formula  space group  theory  result
MgPt12B4  Im-3  r2SCAN  wavelength (dip in reflectance) 440 nm; reflectance (dip in reflectance) 44 %
Al3 Hf3 Ir1 Si2  P-62m, no. 189  r2SCAN  permittivity at 633 nm (ε1) 9.3; permittivity at 633 nm (ε2) 25
As2 Ge1 Pd8  C2/m, no. 12  r2SCAN  elastic constant (C44) 36.2 GPa; elastic constant (C55) 21.2 GPa; elastic constant (C66) 35.2 GPa; elastic constant (C15) -11.8 GPa; elastic constant (C25) 8.4 GPa; elastic constant (C35) 12.5 GPa
Al1 F3 H2 O2 Pb1  P-1, no. 2  r²SCAN+rVV10  mean Bader charge (Pb) 1.56 e; mean Bader charge (Al) 2.61 e; mean Bader charge (O) -1.43 e; mean Bader charge (H) 0.64 e; mean Bader charge (F) -0.87 e